Computed values

rev-vdW-DF2 predicts that PdAu₂F₅ (space group C2/m) (+1% [100] uniaxial strain) (remark: doubtful) has a density of states within about 0.2 eV of the Fermi energy of 0.408 states/eV per atom.

HSE03 predicts that HfMoS₂Te₂ (space group P3m1) (remark: doubtful: the average over energy may be far from the value at the Fermi level itself, and can even change the other way) has a density of states within about 0.2 eV of the Fermi energy of 0.289 states/eV per atom.